First-principles data

We ran Boltzmann equation in r²SCAN on Cu2SiTe3 (Pnnm) (temperature: 300) and found that its average lattice thermal conductivity at room temperature from the Boltzmann transport equation with r2SCAN is 1.64 W/m·K, its minimum over directions of the lattice thermal conductivity κl at room temperature from r2SCAN Boltzmann transport is 1.37 W/m·K, its ratio of largest to smallest principal lattice thermal conductivity at room temperature from the phonon Boltzmann equation at the r²SCAN level is 1.51, its mean relative spectral width of the phonon modes at room temperature from Boltzmann transport theory at the r²SCAN level is 3.59 % and its proportion of κL due to wave-like phonon tunnelling at room temperature (Boltzmann equation, r2SCAN) is 9.03 %.
When GaInTeSe (R3m, no. 160) (temperature: 300) is calculated with Boltzmann equation in r²SCAN+rVV10, the average lattice thermal conductivity at room temperature from the Boltzmann transport equation with r2SCAN is 8.66 W/m·K, the minimum over directions of the lattice thermal conductivity κl at room temperature from r2SCAN Boltzmann transport is 1.51 W/m·K, the ratio of largest to smallest principal lattice thermal conductivity at room temperature from the phonon Boltzmann equation at the r²SCAN level is 8.09, the mean relative spectral width of the phonon modes at room temperature from Boltzmann transport theory at the r²SCAN level is 0.86 % and the proportion of κL due to wave-like phonon tunnelling at room temperature (Boltzmann equation, r2SCAN) is 0.36 %.
When CoBe₃S₄ (I-42m, no. 121) (temperature: 300) is calculated with Boltzmann equation in r²SCAN (remark: without scattering by spins), the average lattice thermal conductivity at room temperature from the Boltzmann transport equation with r2SCAN is 41.96 W/m·K, the lowest directional κL at room temperature (r2SCAN) is 34.3 W/m·K and the ratio of largest to smallest principal lattice thermal conductivity at room temperature from the phonon Boltzmann equation at the r²SCAN level is 1.33.
We ran Boltzmann equation in r²SCAN+rVV10 on ZnCdHg₂S₄ (I-4, no. 82) (temperature: 300) and found that its average lattice thermal conductivity at room temperature from the Boltzmann transport equation with r2SCAN is 0.73 W/m·K, its minimum over directions of the lattice thermal conductivity κl at room temperature from r2SCAN Boltzmann transport is 0.70 W/m·K, its ratio of largest to smallest principal lattice thermal conductivity at room temperature from the phonon Boltzmann equation at the r²SCAN level is 1.05, its mode-averaged phonon linewidth normalized by frequency at room temperature in r2SCAN with van der Waals corrections is 3.9 % and its proportion of κL due to wave-like phonon tunnelling at room temperature (Boltzmann equation, r2SCAN) is 16.10 %.
When Ge₃SiO₈ (Cmmm, no. 65) (temperature: 300) is calculated with Boltzmann equation in r²SCAN, the average lattice thermal conductivity at room temperature from the Boltzmann transport equation with r2SCAN is 39.35 W/m·K, the lowest directional κL at room temperature (r2SCAN) is 33.5 W/m·K, the ratio of largest to smallest principal lattice thermal conductivity at room temperature from the phonon Boltzmann equation at the r²SCAN level is 1.42, the mean relative spectral width of the phonon modes at room temperature from Boltzmann transport theory at the r²SCAN level is 0.78 % and the proportion of κL due to wave-like phonon tunnelling at room temperature (Boltzmann equation, r2SCAN) is 1.21 %.
When MnCu₂S₂ (C2, no. 5) (temperature: 300) is calculated with Boltzmann equation in r²SCAN (remark: without scattering by spins), the average lattice thermal conductivity at room temperature from the Boltzmann transport equation with r2SCAN is 1.17 W/m·K, the minimum over directions of the lattice thermal conductivity κl at room temperature from r2SCAN Boltzmann transport is 0.93 W/m·K and the ratio of largest to smallest principal lattice thermal conductivity at room temperature from the phonon Boltzmann equation at the r²SCAN level is 1.40.
When AlSiCN (R3m, no. 160) (temperature: 300) is calculated with Boltzmann equation in r²SCAN, the average lattice thermal conductivity at room temperature from the Boltzmann transport equation with r2SCAN is 259.00 W/m·K, the lowest directional κL at room temperature (r2SCAN) is 219.6 W/m·K, the ratio of largest to smallest principal lattice thermal conductivity at room temperature from the phonon Boltzmann equation at the r²SCAN level is 1.27, the mean relative spectral width of the phonon modes at room temperature from Boltzmann transport theory at the r²SCAN level is 0.17 % and the proportion of κL due to wave-like phonon tunnelling at room temperature (Boltzmann equation, r2SCAN) is 0.23 %.
We ran Boltzmann equation in r²SCAN on SnGe₂O₆ (P4₂/mnm, no. 136) (temperature: 300) and found that its average lattice thermal conductivity at room temperature from the Boltzmann transport equation with r2SCAN is 24.42 W/m·K, its lowest directional κL at room temperature (r2SCAN) is 22.7 W/m·K, its ratio of largest to smallest principal lattice thermal conductivity at room temperature from the phonon Boltzmann equation at the r²SCAN level is 1.23, its mean relative spectral width of the phonon modes at room temperature from Boltzmann transport theory at the r²SCAN level is 0.99 % and its proportion of κL due to wave-like phonon tunnelling at room temperature (Boltzmann equation, r2SCAN) is 2.03 %.
We ran Boltzmann equation in r²SCAN+rVV10 on CdMgSb₄ (F222, no. 22) (temperature: 300) and found that its average lattice thermal conductivity at room temperature from the Boltzmann transport equation with r2SCAN is 2.37 W/m·K, its minimum over directions of the lattice thermal conductivity κl at room temperature from r2SCAN Boltzmann transport is 1.68 W/m·K, its ratio of largest to smallest principal lattice thermal conductivity at room temperature from the phonon Boltzmann equation at the r²SCAN level is 1.73, its mean relative spectral width of the phonon modes at room temperature from Boltzmann transport theory at the r²SCAN level is 1.53 % and its proportion of κL due to wave-like phonon tunnelling at room temperature (Boltzmann equation, r2SCAN) is 2.27 %.
When Zn₂HgRb₂GeTe₆ (C2/c, no. 15) (temperature: 300) is calculated with Boltzmann equation in r²SCAN, the average lattice thermal conductivity at room temperature from the Boltzmann transport equation with r2SCAN is 0.29 W/m·K, the minimum over directions of the lattice thermal conductivity κl at room temperature from r2SCAN Boltzmann transport is 0.21 W/m·K, the ratio of largest to smallest principal lattice thermal conductivity at room temperature from the phonon Boltzmann equation at the r²SCAN level is 1.66, the mean relative phonon linewidth at room temperature (r2SCAN) is 5.4 % and the off-diagonal share of κ_lat at room temperature with the r2SCAN meta-GGA is 48 %.
When BeZn₃S₄ (P-43m, no. 215) (temperature: 300) is calculated with Boltzmann equation in r²SCAN, the average lattice thermal conductivity at room temperature from the Boltzmann transport equation with r2SCAN is 17.96 W/m·K, the lowest directional κL at room temperature (r2SCAN) is 18.0 W/m·K, the ratio of largest to smallest principal lattice thermal conductivity at room temperature from the phonon Boltzmann equation at the r²SCAN level is 1.00, the mean relative spectral width of the phonon modes at room temperature from Boltzmann transport theory at the r²SCAN level is 0.83 % and the proportion of κL due to wave-like phonon tunnelling at room temperature (Boltzmann equation, r2SCAN) is 1.03 %.
When Sn₂Cd₂CaBaP₄ (R3m, no. 160) (temperature: 300) is calculated with Boltzmann equation in r²SCAN+rVV10, the average lattice thermal conductivity at room temperature from the Boltzmann transport equation with r2SCAN is 2.73 W/m·K, the minimum over directions of the lattice thermal conductivity κl at room temperature from r2SCAN Boltzmann transport is 1.74 W/m·K, the ratio of largest to smallest principal lattice thermal conductivity at room temperature from the phonon Boltzmann equation at the r²SCAN level is 1.86, the mean relative spectral width of the phonon modes at room temperature from Boltzmann transport theory at the r²SCAN level is 1.70 % and the proportion of κL due to wave-like phonon tunnelling at room temperature (Boltzmann equation, r2SCAN) is 4.21 %.
We ran Boltzmann equation in r²SCAN on ZnGeN₂ (P-4m2, no. 115) (temperature: 300, grain: 20) and found that its average lattice thermal conductivity at room temperature from the Boltzmann transport equation with r2SCAN is 73.29 W/m·K, its minimum over directions of the lattice thermal conductivity κl at room temperature from r2SCAN Boltzmann transport is 63.48 W/m·K, its ratio of largest to smallest principal lattice thermal conductivity at room temperature from the phonon Boltzmann equation at the r²SCAN level is 1.23, its mean relative spectral width of the phonon modes at room temperature from Boltzmann transport theory at the r²SCAN level is 0.42 %, its proportion of κL due to wave-like phonon tunnelling at room temperature (Boltzmann equation, r2SCAN) is 0.31 % and its average lattice thermal conductivity at room temperature for a grain size of 20 nm (r2SCAN) is 12.4 W/m·K.
We ran Boltzmann equation in r²SCAN on HgSr₂Ge (Fm-3m, no. 225) (temperature: 300) and found that its average lattice thermal conductivity at room temperature from the Boltzmann transport equation with r2SCAN is 0.94 W/m·K, its minimum over directions of the lattice thermal conductivity κl at room temperature from r2SCAN Boltzmann transport is 0.94 W/m·K, its ratio of largest to smallest principal lattice thermal conductivity at room temperature from the phonon Boltzmann equation at the r²SCAN level is 1.00, its mean relative phonon linewidth at room temperature (r2SCAN) is 5.7 % and its proportion of κL due to wave-like phonon tunnelling at room temperature (Boltzmann equation, r2SCAN) is 13.27 %.
When BeMgTe₂ (I-42d, no. 122) (temperature: 300) is calculated with Boltzmann equation in r²SCAN+rVV10, the average lattice thermal conductivity at room temperature from the Boltzmann transport equation with r2SCAN is 15.39 W/m·K, the vdW-corrected r2SCAN phonon thermal conductivity κph in the direction of poorest heat conduction at room temperature is 14.2 W/m·K, the ratio of largest to smallest principal lattice thermal conductivity at room temperature from the phonon Boltzmann equation at the r²SCAN level is 1.13, the mean relative spectral width of the phonon modes at room temperature from Boltzmann transport theory at the r²SCAN level is 0.48 % and the proportion of κL due to wave-like phonon tunnelling at room temperature (Boltzmann equation, r2SCAN) is 0.73 %.
When kyanite-type Al₂GeO₅ (temperature: 300) is calculated with Boltzmann equation in r²SCAN, the average lattice thermal conductivity at room temperature from the Boltzmann transport equation with r2SCAN is 21.52 W/m·K, the lowest directional κL at room temperature (r2SCAN) is 19.2 W/m·K, the ratio of largest to smallest principal lattice thermal conductivity at room temperature from the phonon Boltzmann equation at the r²SCAN level is 1.27, the mean relative spectral width of the phonon modes at room temperature from Boltzmann transport theory at the r²SCAN level is 0.82 % and the proportion of κL due to wave-like phonon tunnelling at room temperature (Boltzmann equation, r2SCAN) is 2.94 %.